Calculated properties

Task: estimate the r2SCAN+SOC result for Nb₂Cu₃ (Immm) (using the Nb₂Pd₃ cell parameters).
Answer: calculated VBM–CBM gap 0.00 eV

Task: estimate the DFT-LDA result for β-cristobalite SiO₂ (I4̄2d).
Answer: calculated VBM–CBM gap 5.83 eV
In experiments on SiO2 (phase not stated), the band gap is 9.0 eV (300 K).

Q: What does HISS give for Rh2Cu3 (I4/mmm) (at 16 GPa) (remark: doubtful: it relaxed to a cell whose proportions differ from the given one's by over 8%)?
A: The calculated VBM–CBM gap is 0.00 eV.

Q: What does r²SCAN give for TiNbW₂N₄ (Pmm2)?
A: The calculated VBM–CBM gap is 0.00 eV.

Task: estimate the GGA-PBEsol result for NaTaSe2 (P-6m2).
Answer: calculated VBM–CBM gap 0.32 eV

Task: estimate the HSE12s result for Mg₂CoSn (P6₃/mmc).
Answer: calculated VBM–CBM gap 0.00 eV

Q: What does HSE give for Cs2Pb2O3 (R-3m)?
A: The calculated VBM–CBM gap is 2.09 eV.

Task: estimate the r2SCAN+rVV10 result for ZrV₃C₄ (Pmm2) (using the TiV₃C₄ cell parameters).
Answer: calculated VBM–CBM gap 0.00 eV

Task: estimate the DD-r2SCANH result for VF₅ (Cc) (at p = 1.5 GPa).
Answer: calculated VBM–CBM gap 8.06 eV

Q: What does optB88-vdW give for TiCu (Cmmm)?
A: The calculated VBM–CBM gap is 0.00 eV.

Task: estimate the SCAN result for Li₂AuCu₃ (P4/mmm) (using the Pd₂AuCu₃ cell parameters).
Answer: calculated VBM–CBM gap 0.00 eV

Task: estimate the WC result for Cs₂RbMg₃H₉ (R3̄m).
Answer: calculated VBM–CBM gap 2.64 eV

Task: estimate the SCAN result for Pd₂Cu₃In₃ (P6̄2m).
Answer: calculated VBM–CBM gap 0.00 eV

Task: estimate the vdW-DF2 result for V₄C₃ (Cmmm).
Answer: calculated VBM–CBM gap 0.00 eV

Task: estimate the PBE0+SOC result for Ga₂Se₂S (Cm) ((100) biaxial strain, ε∥ = -4.5%, ε⊥ = 0).
Answer: calculated VBM–CBM gap 2.29 eV

Task: estimate the RS-DDH result for wurtzite MgSe (P63mc).
Answer: calculated VBM–CBM gap 4.10 eV
Measurements on MgSe (zinc blende, F-43m) find a band gap of 4.05 eV (300 K).